Simulation summary

According to N12, K2TlFeO4 [I-4] (remark: not the ground state) has a shear modulus (Hill average) of 13.20 GPa, a Young's modulus (Hill average) of 36.07 GPa, an elastic constant C11 of 97.75 GPa, an elastic constant C12 of 37.15 GPa, an elastic constant C13 of 42.56 GPa and an elastic constant C33 of 37.91 GPa. At the PET-OMAD-S+D3(BJ) (machine-learned potential) level, HgAs2 [P-3m1] shows a shear modulus (Hill average) of 17.22 GPa, a Young's modulus (Hill average) of 46.22 GPa, an elastic constant C11 of 92.69 GPa, an elastic constant C12 of 36.40 GPa, an elastic constant C13 of 40.74 GPa and an elastic constant C33 of 46.81 GPa. At the r2SCAN level, GaAlBP$_{3}$ [P1, triclinic] shows a shear modulus (Hill average) of 73.37 GPa, a Young's modulus (Hill average) of 179.1 GPa, a Poisson's ratio (Hill average) of 0.220, a longitudinal speed of sound in a polycrystal of 7.957 km/s, a transverse speed of sound in a polycrystal of 4.766 km/s and an elastic Debye temperature of 608.5 K. At the PET-MAD-S 1.6 (machine-learned potential) level, Cu$_{8}$Li$_{3}$Zn$_{3}$ [C2/m, monoclinic] shows a shear modulus (Hill average) of 46.43 GPa, a Young's modulus (Hill average) of 119.9 GPa, a highest zone-centre vibration of the computed cell of 460.3 cm⁻¹, an energy of mixing from Cu4Zn3 and Cu4Li3 in the Immm structure of -52.80 meV/atom, a Poisson's ratio (Hill average) of 0.291 and a longitudinal speed of sound in a polycrystal of 4.696 km/s. At the PET-OMat-S (machine-learned potential) level, Cr6Rh5Pt [Immm] shows a shear modulus (Hill average) of 114.5 GPa, a Young's modulus (Hill average) of 250.8 GPa, a Poisson's ratio (Hill average) of 0.096, a longitudinal speed of sound in a polycrystal of 4.886 km/s, a transverse speed of sound in a polycrystal of 3.267 km/s and an elastic Debye temperature of 449.9 K. At the MACE-MPA-0 (machine-learned potential) level, Y2Ni2AlGa3 [Cm] shows a shear modulus (Hill average) of 45.15 GPa, a Young's modulus (Hill average) of 114.4 GPa, a highest zone-centre vibration of the computed cell of 293.8 cm⁻¹, an energy of mixing from YNiGa2 and YNiAl2 in the Cmcm structure of 2.356 meV/atom, a Poisson's ratio (Hill average) of 0.267 and a longitudinal speed of sound in a polycrystal of 4.747 km/s. At the EAM (force field) level, CoPt2Cu [I4/mmm] shows a shear modulus (Hill average) of 59.32 GPa, a Young's modulus (Hill average) of 163.0 GPa, an elastic constant C11 of 275.2 GPa, an elastic constant C12 of 189.7 GPa, an elastic constant C13 of 193.9 GPa and an elastic constant C33 of 235.6 GPa. According to MACE-MPA-0 (machine-learned potential), WRu$_{6}$Al$_{5}$ [Cmmm, orthorhombic] has a shear modulus (Hill average) of 133.4 GPa, a Young's modulus (Hill average) of 337.3 GPa, a Poisson's ratio (Hill average) of 0.264, a longitudinal speed of sound in a polycrystal of 6.717 km/s, a transverse speed of sound in a polycrystal of 3.804 km/s and an elastic Debye temperature of 524.0 K.